| Compound | Space group | Case | Theory | Remark | Result |
|---|---|---|---|---|---|
| amorphous indium zinc oxide with an atomic In:Zn ratio of 2:1 | - | O atom (neighbours In at 2.10 Å (which has 5 O), In at 2.11 Å (3 O), In at 2.29 Å (6 O); 2.41 Å from the defect) at an O vacancy (charge 0; the missing O was bonded to 4 In; nearest metals In at 1.7 Å, In at 2.4 Å, In at 2.5 Å, In at 2.8 Å and Zn at 3.7 Å) | r2SCAN with half a core hole | such values missed their lab check; a learned potential made the glass; includes a lasting rearrangement of the glass | shift of the onset of the O K-edge absorption (relative to the same atom without the defect) -1.37 eV; shift of the centroid of the O K-edge absorption (relative to the same atom without the defect) -0.24 eV |
| intermetallic OsAl | Pm-3m, no. 221 | silicon diffusing by the vacancy mechanism, Al sublattice, paired with V_Al, rich limits at the elemental references or the onset of spontaneous vacancy formation, other compounds not considered | PBEsol on r2SCAN geometries | the same calculation in r2SCAN missed its lab check; an upper bound; diffusion in real samples may be far faster | activation energy of diffusion with equilibrium vacancies (Os-rich) 6.03 eV; activation energy of diffusion with equilibrium vacancies (Al-rich) 6.74 eV |